formula	space group	case	theory	result
layered LiNbO2	-	temperature: 300	r2SCAN	maximum directional lattice thermal conductivity at 300 K from the Boltzmann transport equation with r2SCAN 27.53 W/m-K; mean κ_lat at 300 K with no phonon–isotope scattering (r2SCAN phonon BTE) 20.39 W/m-K; Γ_4ph/Γ_total of heat-carrying phonons at 300 K (r2SCAN, BTE) 16.4 %; mean free path above which phonons carry half of the heat at 300 K (Boltzmann transport, r²SCAN) 21.9 nm; r2SCAN phonon thermal conductivity in the a direction at 300 K from Boltzmann transport theory 27.53 W/m-K; κL along b at 300 K (r2SCAN, phonon BTE) 27.53 W/m-K
ScIn2Ga3O9	#185	temperature: 300	r2SCAN	maximum directional lattice thermal conductivity at 300 K from the Boltzmann transport equation with r2SCAN 13.06 W/m-K; mean κ_lat at 300 K with no phonon–isotope scattering (r2SCAN phonon BTE) 11.04 W/m-K; Γ_4ph/Γ_total of heat-carrying phonons at 300 K (r2SCAN, BTE) 5.3 %; mean free path above which phonons carry half of the heat at 300 K (Boltzmann transport, r²SCAN) 62.4 nm; r2SCAN phonon thermal conductivity in the a direction at 300 K from Boltzmann transport theory 9.95 W/m-K; κL along b at 300 K (r2SCAN, phonon BTE) 9.95 W/m-K
ScTi4Ni4CuGe5	R3m	temperature: 300	r2SCAN	maximum directional lattice thermal conductivity at 300 K from the Boltzmann transport equation with r2SCAN 16.87 W/m-K; mean κ_lat at 300 K with no phonon–isotope scattering (r2SCAN phonon BTE) 16.12 W/m-K; Γ_4ph/Γ_total of heat-carrying phonons at 300 K (r2SCAN, BTE) 3.3 %; mean free path above which phonons carry half of the heat at 300 K (Boltzmann transport, r²SCAN) 52.9 nm; r2SCAN phonon thermal conductivity in the a direction at 300 K from Boltzmann transport theory 16.87 W/m-K; κL along b at 300 K (r2SCAN, phonon BTE) 16.87 W/m-K
ZnSi7P2	#119	temperature: 300, grain: 20	r2SCAN	maximum directional lattice thermal conductivity at 300 K from the Boltzmann transport equation with r2SCAN 48.69 W/m-K; mean κ_lat at 300 K with no phonon–isotope scattering (r2SCAN phonon BTE) 41.61 W/m-K; Γ_4ph/Γ_total of heat-carrying phonons at 300 K (r2SCAN, BTE) 6.7 %; mean free path above which phonons carry half of the heat at 300 K (Boltzmann transport, r²SCAN) 244.7 nm; r2SCAN phonon thermal conductivity in the a direction at 300 K from Boltzmann transport theory 48.69 W/m-K; κL along b at 300 K (r2SCAN, phonon BTE) 48.69 W/m-K
AgGa2Si2As5	#5	temperature: 300, grain: 50	r2SCAN	maximum directional lattice thermal conductivity at 300 K from the Boltzmann transport equation with r2SCAN 8.42 W/m-K; mean κ_lat at 300 K with no phonon–isotope scattering (r2SCAN phonon BTE) 8.37 W/m-K; Γ_4ph/Γ_total of heat-carrying phonons at 300 K (r2SCAN, BTE) 9.1 %; mean free path above which phonons carry half of the heat at 300 K (Boltzmann transport, r²SCAN) 234.7 nm; r2SCAN phonon thermal conductivity in the a direction at 300 K from Boltzmann transport theory 8.29 W/m-K; κL along b at 300 K (r2SCAN, phonon BTE) 8.29 W/m-K
CuV3O8	P-1	temperature: 300	r2SCAN	maximum directional lattice thermal conductivity at 300 K from the Boltzmann transport equation with r2SCAN 5.69 W/m-K; mean κ_lat at 300 K with no phonon–isotope scattering (r2SCAN phonon BTE) 3.44 W/m-K; Γ_4ph/Γ_total of heat-carrying phonons at 300 K (r2SCAN, BTE) 15.3 %; mean free path above which phonons carry half of the heat at 300 K (Boltzmann transport, r²SCAN) 7.1 nm; r2SCAN phonon thermal conductivity in the a direction at 300 K from Boltzmann transport theory 2.26 W/m-K; κL along b at 300 K (r2SCAN, phonon BTE) 5.68 W/m-K
ZnBeSe2	I-42d	temperature: 300	r2SCAN+rVV10	maximum directional lattice thermal conductivity at 300 K from the Boltzmann transport equation with r2SCAN 18.82 W/m-K; mean κ_lat at 300 K with no phonon–isotope scattering (r2SCAN phonon BTE) 20.02 W/m-K; Γ_4ph/Γ_total of heat-carrying phonons at 300 K (r2SCAN, BTE) 8.1 %; mean free path above which phonons carry half of the heat at 300 K (Boltzmann transport, r²SCAN) 176.7 nm; r2SCAN phonon thermal conductivity in the a direction at 300 K from Boltzmann transport theory 18.82 W/m-K; κL along b at 300 K (r2SCAN, phonon BTE) 18.82 W/m-K
RhBO3	R-3c	temperature: 300, grain: 20	r2SCAN	maximum directional lattice thermal conductivity at 300 K from the Boltzmann transport equation with r2SCAN 65.74 W/m-K; mean κ_lat at 300 K with no phonon–isotope scattering (r2SCAN phonon BTE) 63.59 W/m-K; Γ_4ph/Γ_total of heat-carrying phonons at 300 K (r2SCAN, BTE) 2.9 %; mean free path above which phonons carry half of the heat at 300 K (Boltzmann transport, r²SCAN) 153.7 nm; r2SCAN phonon thermal conductivity in the a direction at 300 K from Boltzmann transport theory 65.74 W/m-K; κL along b at 300 K (r2SCAN, phonon BTE) 65.74 W/m-K
Cs2W3Mo3Te6	#174	temperature: 300	r2SCAN+rVV10	maximum directional lattice thermal conductivity at 300 K from the Boltzmann transport equation with r2SCAN 5.16 W/m-K; mean κ_lat at 300 K with no phonon–isotope scattering (r2SCAN phonon BTE) 2.15 W/m-K; Γ_4ph/Γ_total of heat-carrying phonons at 300 K (r2SCAN, BTE) 5.7 %; mean free path above which phonons carry half of the heat at 300 K (Boltzmann transport, r²SCAN) 29.6 nm; r2SCAN phonon thermal conductivity in the a direction at 300 K from Boltzmann transport theory 0.58 W/m-K; κL along b at 300 K (r2SCAN, phonon BTE) 0.58 W/m-K
ZnGa2SnN4	I-42m	temperature: 300	r2SCAN	maximum directional lattice thermal conductivity at 300 K from the Boltzmann transport equation with r2SCAN 76.67 W/m-K; mean κ_lat at 300 K with no phonon–isotope scattering (r2SCAN phonon BTE) 88.32 W/m-K; Γ_4ph/Γ_total of heat-carrying phonons at 300 K (r2SCAN, BTE) 4.5 %; mean free path above which phonons carry half of the heat at 300 K (Boltzmann transport, r²SCAN) 270.6 nm; r2SCAN phonon thermal conductivity in the a direction at 300 K from Boltzmann transport theory 76.67 W/m-K; κL along b at 300 K (r2SCAN, phonon BTE) 76.67 W/m-K
KIrO2	#194	temperature: 300	r2SCAN	maximum directional lattice thermal conductivity at 300 K from the Boltzmann transport equation with r2SCAN 65.90 W/m-K; mean κ_lat at 300 K with no phonon–isotope scattering (r2SCAN phonon BTE) 48.87 W/m-K; Γ_4ph/Γ_total of heat-carrying phonons at 300 K (r2SCAN, BTE) 17.4 %; mean free path above which phonons carry half of the heat at 300 K (Boltzmann transport, r²SCAN) 76.0 nm; r2SCAN phonon thermal conductivity in the a direction at 300 K from Boltzmann transport theory 65.90 W/m-K; κL along b at 300 K (r2SCAN, phonon BTE) 65.90 W/m-K
HfSnO4	#18	-	r2SCAN	maximum directional lattice thermal conductivity at 300 K from the Boltzmann transport equation with r2SCAN 15.28 W/m-K
Cs3SrSiS4I	#14	temperature: 300	r2SCAN	maximum directional lattice thermal conductivity at 300 K from the Boltzmann transport equation with r2SCAN 0.31 W/m-K; mean κ_lat at 300 K with no phonon–isotope scattering (r2SCAN phonon BTE) 0.26 W/m-K; Γ_4ph/Γ_total of heat-carrying phonons at 300 K (r2SCAN, BTE) 18.5 %; mean free path above which phonons carry half of the heat at 300 K (Boltzmann transport, r²SCAN) 5.6 nm; r2SCAN phonon thermal conductivity in the a direction at 300 K from Boltzmann transport theory 0.19 W/m-K; κL along b at 300 K (r2SCAN, phonon BTE) 0.28 W/m-K
BaSiI	#82	temperature: 300	r2SCAN	maximum directional lattice thermal conductivity at 300 K from the Boltzmann transport equation with r2SCAN 0.29 W/m-K; mean κ_lat at 300 K with no phonon–isotope scattering (r2SCAN phonon BTE) 0.27 W/m-K; Γ_4ph/Γ_total of heat-carrying phonons at 300 K (r2SCAN, BTE) 14.5 %; mean free path above which phonons carry half of the heat at 300 K (Boltzmann transport, r²SCAN) 6.1 nm; r2SCAN phonon thermal conductivity in the a direction at 300 K from Boltzmann transport theory 0.26 W/m-K; κL along b at 300 K (r2SCAN, phonon BTE) 0.26 W/m-K
CsSr2I5	P21/c	-	r2SCAN	maximum directional lattice thermal conductivity at 300 K from the Boltzmann transport equation with r2SCAN 0.33 W/m-K
La3BiThO4Te	#99	temperature: 300	r2SCAN	maximum directional lattice thermal conductivity at 300 K from the Boltzmann transport equation with r2SCAN 7.65 W/m-K; mean κ_lat at 300 K with no phonon–isotope scattering (r2SCAN phonon BTE) 5.96 W/m-K; Γ_4ph/Γ_total of heat-carrying phonons at 300 K (r2SCAN, BTE) 9.1 %; mean free path above which phonons carry half of the heat at 300 K (Boltzmann transport, r²SCAN) 24.3 nm; r2SCAN phonon thermal conductivity in the a direction at 300 K from Boltzmann transport theory 7.65 W/m-K; κL along b at 300 K (r2SCAN, phonon BTE) 7.65 W/m-K